Relaxed structures from a DFT study of these cases:
- the reaction Pd(NMe2)* + Cl* + HNMe2(g) → Pd(NMe2)2* + HCl(g) at a top Pd atom (originally bonded to 4 Cl) on α-PdCl2(110)
- the reaction Pd(NMe2)2* → Pd vacancy + Pd(NMe2)2(g) at a top Pd atom (originally bonded to 4 Cl) on α-PdCl2(110)
- the reaction Pd* + 2 Cl* → Pd vacancy + PdCl2(g) at a top Pd atom (originally bonded to 4 Cl) on α-PdCl2(110)
- the reaction Pd* + 2 Cl* + 2 HNMe2(g) → Pd vacancy + Pd(NMe2)2(g) + 2 HCl(g) at a top Pd atom (originally bonded to 4 Cl) on α-PdCl2(110)
- the vacancy left by removing a top Pd atom (originally bonded to 4 Cl) and 2 Cl on α-PdCl2(110)
- the etch reaction PdCl2(s) + 2 HNMe2(g) → Pd(NMe2)2(g) + 2 HCl(g) of bulk PdCl2 (Pnnm)
- a top Pd atom (originally bonded to 4 Cl) carrying 1 NMe2 (the surface has 1 Cl fewer) on α-PdCl2(110)
- a top Pd atom (originally bonded to 4 Cl) carrying 2 NMe2 (the surface has 2 Cl fewer) on α-PdCl2(110)

They can include metastable forms and reference structures, such as a clean host or a free molecule. Learned potentials proposed many of the starting structures, and made any amorphous part.

A slab (C4Cl46H12N2Pd24), relaxed in r2SCAN+rVV10 with the first 20 atoms held:
88
Lattice="13.2985 0 0 6.4494 11.6299 0 0 0 30" pbc="T T F"
Cl 9.604 1.729 6
Cl 7.892 4.637 6
Cl 6.179 7.544 6
Cl 17.766 10.452 6
Cl 6.134 1.641 6.928
Cl 4.422 4.548 6.93
Cl 16.008 7.456 6.928
Cl 14.296 10.364 6.93
Pd 11.44 0.853 7.105
Pd 3.921 2.296 7.088
Pd 9.727 3.76 7.105
Pd 15.507 5.203 7.088
Pd 8.015 6.668 7.105
Pd 13.795 8.111 7.088
Pd 6.303 9.575 7.104
Pd 12.083 11.018 7.088
Cl 3.413 0.039 7.16
Cl 1.701 2.946 7.162
Cl 13.287 5.854 7.16
Cl 11.575 8.761 7.162
Cl 9.906 5.821 8.135
Cl 8.192 8.731 8.135
Cl 11.586 2.895 8.18
Cl 6.448 11.619 8.18
Cl 6.839 4.032 9.371
Cl 5.142 6.91 9.372
Cl 8.451 1.057 9.486
Cl 16.622 9.764 9.486
Cl 3.359 3.922 10.435
Cl 13.219 9.729 10.433
Cl 5.063 1.016 10.467
Pd 8.645 3.131 10.498
Pd 7.004 6.068 10.458
Cl 14.942 6.822 10.465
Pd 5.231 8.927 10.498
Pd 10.299 0.177 10.564
Pd 2.858 1.671 10.663
Pd 14.445 4.576 10.663
Pd 12.728 7.479 10.653
Pd 11.014 10.391 10.654
Cl 10.52 8.14 10.807
Cl 13.949 2.328 10.91
Cl 12.243 5.228 10.887
Cl 8.81 11.059 10.888
Cl 8.856 5.191 11.548
Cl 7.134 8.112 11.549
Cl 10.409 2.216 11.661
Cl 18.585 10.914 11.661
Cl 6.011 3.495 12.716
Cl 4.269 6.447 12.718
Cl 7.301 0.376 13.035
Cl 15.468 9.089 13.035
H 2.572 3.454 13.203
H 12.483 1.458 13.263
Pd 5.914 5.427 13.999
Pd 7.39 2.375 14.19
C 2.91 3.651 14.219
Pd 17.259 8.197 14.191
Cl 12.061 9.044 14.174
C 12.12 1.247 14.266
Pd 11.606 6.76 14.333
Cl 9.384 7.467 14.324
Pd 9.843 9.753 14.335
H 12.03 0.164 14.399
Cl 3.875 0.392 14.392
H 11.13 1.696 14.395
H 3.897 3.199 14.358
H 2.999 4.734 14.358
Cl 13.825 6.08 14.387
Pd 15.317 10.964 14.369
Cl 11.124 4.503 14.525
Cl 7.634 10.425 14.528
Pd 1.635 1.128 14.878
Pd 13.382 3.765 14.875
N 13.051 1.796 15.242
N 1.977 3.105 15.191
Cl 7.511 4.395 15.319
Cl 5.784 7.321 15.321
Cl 8.674 1.209 15.731
Cl 16.861 9.886 15.732
C 2.456 3.388 16.544
C 12.583 1.523 16.601
H 3.446 2.938 16.688
H 2.541 4.472 16.688
H 12.496 0.441 16.752
H 11.597 1.978 16.751
H 13.275 1.928 17.337
H 1.776 2.987 17.292

A slab (C4Cl46H12N2Pd24), relaxed in r2SCAN+rVV10 with the first 20 atoms held:
88
Lattice="13.2985 0 0 6.4494 11.6299 0 0 0 30" pbc="T T F"
Cl 9.604 1.729 6
Cl 7.892 4.637 6
Cl 6.179 7.544 6
Cl 17.766 10.452 6
Cl 6.134 1.641 6.928
Cl 4.422 4.548 6.93
Cl 16.008 7.456 6.928
Cl 14.296 10.364 6.93
Pd 11.44 0.853 7.105
Pd 3.921 2.296 7.088
Pd 9.727 3.76 7.105
Pd 15.507 5.203 7.088
Pd 8.015 6.668 7.105
Pd 13.795 8.111 7.088
Pd 6.303 9.575 7.104
Pd 12.083 11.018 7.088
Cl 3.413 0.039 7.16
Cl 1.701 2.946 7.162
Cl 13.287 5.854 7.16
Cl 11.575 8.761 7.162
Cl 8.19 8.728 8.14
Cl 0.018 0.001 8.153
Cl 11.587 2.893 8.172
Cl 9.87 5.804 8.175
Cl 5.182 6.931 9.42
Cl 8.498 1.086 9.517
Cl 6.786 4.003 9.538
Cl 16.714 9.822 9.458
Cl 14.968 6.841 10.303
Cl 5.095 1.026 10.483
Cl 3.385 3.946 10.522
Pd 14.464 4.587 10.515
Pd 12.75 7.495 10.53
Pd 5.302 8.97 10.505
Cl 13.261 9.748 10.507
Pd 10.376 0.226 10.562
Pd 8.628 3.123 10.615
Cl 12.236 5.234 10.595
Pd 6.988 6.058 10.576
Pd 2.889 1.688 10.669
Pd 11.046 10.403 10.664
Cl 13.975 2.351 10.845
Cl 10.556 8.146 10.829
Cl 8.836 11.068 10.813
Cl 7.173 8.134 11.597
Cl 18.707 10.993 11.608
Cl 10.461 2.245 11.702
Cl 8.768 5.141 11.749
H 13.638 5.713 12.784
Cl 4.327 6.453 12.799
Cl 15.763 9.291 12.923
Cl 5.738 3.377 13.033
Cl 7.429 0.44 13.061
H 12.634 1.64 13.237
H 14.153 7.316 13.351
H 15.196 5.901 13.61
C 14.158 6.247 13.576
Cl 4.057 0.342 14.175
C 12.356 1.341 14.246
Pd 5.815 5.37 14.201
Pd 17.435 8.297 14.179
H 12.31 0.25 14.303
Pd 7.349 2.365 14.34
Cl 12.115 8.909 14.264
Pd 9.935 9.722 14.349
Pd 15.529 11.096 14.338
H 11.363 1.742 14.477
Cl 9.358 7.476 14.527
Cl 7.767 10.536 14.522
Pd 1.871 1.199 14.694
Pd 11.601 6.638 14.703
N 13.5 5.97 14.843
Cl 2.43 3.47 14.907
Pd 13.412 3.921 15.035
Cl 11.099 4.389 15.129
N 13.332 1.871 15.188
Cl 5.85 7.352 15.401
Cl 7.299 4.297 15.61
Cl 8.859 1.295 15.74
Cl 17.135 10.056 15.659
H 14.252 7.694 15.805
H 15.213 6.213 16.028
C 14.193 6.611 15.96
H 13.01 0.375 16.644
C 13.021 1.467 16.56
H 12.029 1.848 16.83
H 13.669 6.407 16.893
H 13.761 1.877 17.246

A molecule (C4H12N2Pd), relaxed in r2SCAN+rVV10:
19
C4H12N2Pd
Pd 0.652 -0.038 0.287
N 0.106 -1.838 0.439
C 0.112 -2.753 -0.679
C -0.789 -2.297 1.476
H 0.791 -2.408 -1.454
H -0.895 -2.865 -1.105
H 0.431 -3.751 -0.345
H -0.792 -1.605 2.315
H -1.815 -2.407 1.096
H -0.472 -3.287 1.833
N 0.573 1.798 -0.14
C -0.154 2.756 0.66
C 0.78 2.297 -1.48
H -0.307 2.378 1.667
H -1.13 2.99 0.21
H 0.407 3.7 0.715
H 1.323 1.572 -2.081
H -0.177 2.527 -1.97
H 1.356 3.233 -1.445

A molecule (C4H12N2Pd), relaxed in r2SCAN+rVV10:
19
C4H12N2Pd
Pd -0.041 -0.002 -0.002
N 0.079 -0.012 -1.891
C 0.099 1.173 -2.713
C 0.193 -1.206 -2.694
H -0.729 1.153 -3.437
H 1.03 1.223 -3.296
H 0.014 2.066 -2.1
H -0.634 -1.263 -3.417
H 0.178 -2.093 -2.066
H 1.125 -1.193 -3.276
N -0.124 0.011 1.889
C -0.191 1.206 2.694
C -0.097 -1.173 2.713
H 0.673 1.265 3.371
H -1.091 1.194 3.325
H -0.21 2.092 2.064
H 0.768 -1.152 3.392
H -0.045 -2.068 2.099
H -0.996 -1.222 3.345
